Simulation summary

Calculations on Mg on Ti's site next to interstitial H in rutile TiO2 [P42/mnm] (charge 0, spin 1/2, about C1 symmetry, nucleus: O with 1 Mg at 2.09 Å and 2 Ti at 2.09 Å, with the most spin) with HSE06 (remark: this charge is never the stable one) yield a Fermi contact hyperfine coupling a_iso of ¹⁷O of -48.8 MHz, an anisotropic part b of the ¹⁷O hyperfine interaction (A∥ = a_iso + 2b) of -131 MHz, a CQ(¹⁷O) of -14.9 MHz, a quadrupolar asymmetry parameter ηQ of 0.22, a net spin within the atom's Voronoi cell of 0.894 electrons and a s contribution to the site's PAW-sphere spin magnetisation of 0.013 electrons.
Calculations on the step in which adsorbed AlH₃Cl and adsorbed NiCl react to give adsorbed AlH₂Cl and adsorbed NiHCl on Al-terminated Ni₂Al₃(101̄1) with RPBE//rev-vdW-DF2 (remark: this method puts whole depositions too far uphill) yield a ΔE_rxn (species adsorbed separately) of 0.08 eV.
Calculations on Al(CH3)3 adsorbed on Al-terminated γ-TiAl(110) precovered with 17.5 Al per nm² (lateral cell area: 1.37 nm²) with rev-vdW-DF2 (remark: an adsorbed state may be short-lived) yield a net Bader charge of the adsorbate of -0.25 e, a Δφ on adsorption of -0.12 eV and an upper end of the adsorbate's harmonic vibrational spectrum of 3000 1/cm.
With RPBE ΔSCF on r2SCAN+rVV10 geometries, we obtain for a C atom (in C8H21N2Si; bonded to 3 H and C; one of 4 alike) of reacted SiH2(NEt2)2 (split into C8H21N2Si (on O) and H (on Mo)) on Mo(110), with half a layer of O in threefold hollows (2×1) (coverage 0.55 per nm²) (remark: not checked against measurements; other products may be lower; the hole is probably overscreened in this small cell) a core-level C 1s binding-energy shift (relative to C bonded to 3 H and C in gaseous SiH2(NEt2)2, after adding the adsorbate-free surface's work function) of -0.07 eV.